[r2SCAN] Hg₂WO₄ (mercury tungsten oxide) (C2/c): bulk modulus = 65 GPa
[r2SCAN] intermetallic Y₄ScMg (P4/mmm): bulk modulus = 42 GPa
[r²SCAN+rVV10] Sr3Ge2P4 (P21/c): bulk modulus = 55 GPa
[r2SCAN] La2Ni4Si3P (P4mm): bulk modulus = 125 GPa
[r2SCAN] BaMg₂CrN₄ (barium magnesium chromium nitride) (Pmn2₁): bulk modulus = 104 GPa
[r²SCAN+rVV10] C₆H₇NO₃ (P2₁/m): bulk modulus = 16 GPa
[r2SCAN] intermetallic NbIr₇ (Fm-3m): bulk modulus = 354 GPa
[r²SCAN+U] MnTi2SbO8 (Cmmm): bulk modulus = 203 GPa